First-principles data

At the PBE0-D3(BJ) level, the gas-phase reaction MoH6 → MoH5 + H shows a Mo-H distance to the leaving ligand in the reactant of 1.681 Å, a total Wiberg-Mayer bond order to the leaving ligand of 0.91, a relaxed force constant of the bond that breaks of 220 N/m, a Bader charge on the leaving ligand in the reactant of -0.32 e and an electronic dissociation energy to unrelaxed fragments of 277 kJ/mol.